{"formula": "AgBr3", "sg": "R-3m", "xc": "HSE06", "computed band gap [eV]": 1.56}